Calculated properties

Within SevenNet-0 (machine-learned potential), the (110) surface of cubic NbNiCuAl [#216] (6.3 Å slab) is found to have a γ_surf of 1.39 J m⁻².